formula; space group; system; method; remark; conduction-band effective mass [m0]
Rb2PoBr6; Fm-3m, No. 225; -; PBEsol; -; 0.37
NaAcPb2Se3S; Imm2, No. 44; -; r²SCAN; -; 0.30
AgGaP2Se6; C2, No. 5; -; r2SCAN+D3(BJ); -; 0.23
SrGe2I3Br3; Cm, No. 8; -; LDA; -; 0.51
Rh4P4SeS3; R3, No. 146; -; BEEF-vdW; doubtful; 0.56
RbNa5As2; Immm, No. 71; -; r²SCAN; doubtful: the gap is so narrow that the bands may be inverted; 0.09
PbRuO3; P21/m, No. 11; -; SCAN+rVV10; -; 2.87
Sn2La3BiPb2O12; R3, No. 146; -; r²SCAN; -; 0.96
Cu2HfSSe2; C2/m, No. 12; -; r2SCAN+D3(BJ); -; 1.04
YScCu2O2Te2; P4mm, No. 99; -; PBEsol; -; 1.19
BiSbSe2Te; R3m; -; PBEsol+D3; -; 0.13
magnesium molybdate; P4/nbm, No. 125; -; HSE06; -; 1.21
Si5GeC2Sn2; Cm, No. 8; -; r²SCAN; doubtful; 0.32
NbVO5; P4/nmm; -; optPBE-vdW; doubtful; 0.94
Pb2CdSe2Te; P-3m1, No. 164; -; r²SCAN; doubtful; 0.22
Ba2AlGa3Se8; Pm; -; AM05; -; 0.42
As2S2Se; P21/c, No. 14; -; GLLB-SC; -; 0.60
Y2CI2; P-3m1, No. 164; -; MS1; -; 0.47
Pb2HgS3; C2/m, No. 12; -; r²SCAN; -; 0.20
BaSrCa6Se8; Imm2, No. 44; -; r²SCAN; -; 0.41
Cs4Sn3PbBr12; I4/m; -; LDA; -; 0.16
Mg6ZnHgSe6Te2; Cm, No. 8; -; optB86b-vdW+U; -; 0.16
TaNb7O12; R3, No. 146; -; PBEsol; doubtful: the gap is so narrow that the bands may be inverted; 2.22
Ge2STe; Pmc21, No. 26; 2D sheet, 2 layers; LDA; doubtful; 0.18